Simulation summary

## w-aluminum nitride, Ca substituting for Al, charge +1, spin 1, about Cs symmetry, nucleus: Al with 4 N at 1.86 to 1.91 Å, 1.91 Å from the atom with the most spin, mean of 2 alike
r²SCAN on HSE06 geometries results
remark: the isotropic part lacks core polarization
isotropic ²⁷Al hyperfine coupling a: -11.6 MHz
axial ²⁷Al hyperfine coupling b (A∥ = a + 2b): 0.33 MHz

## corundum (alumina), Ru in an interstitial position, charge +1, spin 1/2, about Ci symmetry, nucleus: Al with 6 O at 1.82 to 1.99 Å, 3.73 Å from the atom with the most spin, mean of 2 alike
DD-PBE0 on HSE06 geometries results
remark: the isotropic part lacks core polarization
isotropic ²⁷Al hyperfine coupling a: 8.18 MHz
axial ²⁷Al hyperfine coupling b (A∥ = a + 2b): 1.01 MHz